{"formula": "ErPt2Si", "sg": "Pnma, no. 62", "case": "(2 1 1) surface plane", "xc": "DFT-r2SCAN", "OOH adsorption energy (r2SCAN) [eV]": 1.31}